First-principles data

β-Si3N4(10-10) with 4.5 NH2 and 4.5 NH per nm², after adsorbing 4.5 HF per nm², 1.32 nm² cell / r²SCAN+rVV10 / change in the vacuum level from the unmodified surface, with potentials aligned deep in the slab: 0.28 eV
4H-SiC(11$\bar{2}$0) with 3.7 Br per nm² adsorbed onto the initially bare surface, 1.07 nm² cell / r²SCAN+rVV10 (remark: this method missed its lab check on level shifts) / change in the vacuum level from the unmodified surface, with potentials aligned deep in the slab: 0.40 eV
a rearranged form of hydroxylated tetragonal SrTiO3(001), SrO-ended, with OH that bridge two Sr and lattice OH, after adsorbing 3.3 HF per nm², 1.21 nm² cell / RPBE//r²SCAN+rVV10 / change in the vacuum level from the unmodified surface, with potentials aligned deep in the slab: 0.57 eV